Computed values

1. TaVN in P3m1, Bi substituting for Ta, 1 in 9: DFT (r2SCAN) substitution energy E_sub 4.54 eV
2. MgTl2Cl4 in C2/m, (110) surface, 10.8 Å film: WC ionization potential 6.15 eV